Calculated properties

DFT (LDA) gives TiSnPtSe6 (space group P3m1) (remark: doubtful: it includes the strain energy of another functional's geometry) a ΔH_f of -0.59 eV atom⁻¹.
MS2 gives BaPtTeS6 (space group P-31c) (remark: doubtful: it includes the strain energy of another functional's geometry) a relative energy vs. P312 ordering of 0.406 meV atom⁻¹.